Calculated properties

Q: What does r2SCAN meta-GGA give for Pt impurity at the bcc-Mo Σ19(116)[11̄0] STGB (Γ = 1/0.61 atoms/nm²) (remark: only its sign was checked against measurements)?
A: The Rice-Wang change in the work of separation per solute atom (negative if embrittling) (solute at its most stable site on either fracture surface) is -0.43 eV and the change in the work of separation per area (solute at its most stable site on either fracture surface) is -0.11 J/m².